ScMoB4 [Immm]; r2SCAN meta-GGA; bare Drude plasma energy 5.62 eV; smallest principal Drude plasma energy ħω_p 4.46 eV; lowest plasmon energy 22.38 eV; solar absorptance αs (opaque) 43 %; daylight transmittance of a 10 nm film 26 %; hyperbolic window width 0.00 eV
CaPdGa4 [Pmma, #51]; r2SCAN meta-GGA; bare Drude plasma energy 4.55 eV; smallest principal Drude plasma energy ħω_p 4.39 eV; lowest plasmon energy 13.86 eV; plasmonic quality factor −ε1/ε2 at 633 nm 0.29; solar absorptance αs (opaque) 34 %; daylight transmittance of a 10 nm film 13 %